formula & system & theory & remark & energy of the relaxed post-impact slab and all outgoing species at rest, relative to the initial slab plus the isolated projectile [eV] \\
\hline
initially adsorbate-free p(2×2) asymmetric-dimer Si(100) slab with Cl added at an areal density of 10.2 nm⁻² & one impact of a neutral 25 eV Ar atom, incident along the normal, aimed at a point 0.1 Å from the highest Si atom, on a line that passes 1.85 Å from Cl 1.0 Å above the top and 0.10 Å from Si at the top, slab at 0 K & RPBE on r²SCAN geometries & not checked against measurements; one trajectory, not a mean & 1.00 \\